Calculated properties

Compound	Symmetry	System	Method	Remark	Result
4H-Ge(0001) surface	P63/mmc	6.7 Å layer with hydrogen surface passivation	HSEsol	-	computed smallest direct gap 1.235 eV
CaPdAuSi2	F222	-	DFT (PBEsol)	-	computed band gap 0.00 eV
copper gold telluride CuAuTe	Cmcm	(010) facet, slab thickness = 4.4 Å	DFT (LDA)	doubtful: it includes the strain energy of another functional's geometry	surface energy 0.49 J/m²
anti-ReO3 Cu3N	-	As_{N}, 1 out of 8	DFT (PBE)	doubtful: it includes the strain energy of another functional's geometry	substitution energy 1.29 eV
intermetallic Ir3Al	Pm-3m	neutral Ir_{Al}, 32-atom supercell	DFT (r2SCAN)	-	density of states within about 0.4 eV of the Fermi level 0.796 states/eV per atom
chromium zirconium nitride CrZrN2	P4/mmm	(110) facet, slab thickness = 8.8 Å	DFT (PBE)	-	work function 2.82 eV
O3SSn2	R-3m	neutral S_{Sn} (6-fold site), 24-atom supercell, referenced to the pure elements	DFT (r2SCAN)	-	defect formation energy 4.32 eV
AsFeSb(100) surface	Pmn21	slab thickness = 6.0 Å	DFT (PBE)	doubtful	work function 4.35 eV
GeSi7	Cm	Ga_{Ge}, 1 out of 4	DFT (PBE)	-	substitution energy 0.47 eV
Al2As3Ga2Sb(11-20) surface	R3m	slab thickness = 4.2 Å	PET-OMat-S (machine-learned potential)	-	surface energy 0.45 J/m²
sodium lanthanum hafnium oxide NaLaHf2O6	Imm2	-	DFT (PBE)	-	mean electron mass 0.83 electron masses
cadmium mercury telluride CdHgTe2	Pmn21	(100) facet, slab thickness = 4.6 Å	PET-OMat-S+D3(BJ) (machine-learned potential)	-	surface energy 0.26 J/m²